Formula & System & Functional & Remark & Stable charge q between the valence and conduction band edges of a-InGaZnO4 [e] \\
\hline
In on Si's site near the interface of amorphous SiO2 on amorphous InGaZnO4 (model 2) & 1.6 Å into the amorphous SiO2 from interface 1, at a site bonded to 4 O & r²SCAN & one site in one model; shallow levels aren't counted & -1 \\
Ga substituting for Al near the a-Al2O3/a-InGaZnO4 interface & 0.4 Å into the amorphous Al2O3 from interface 2, at a site bonded to 4 O & HSE06 & one site in one model; shallow levels aren't counted & 0.00 \\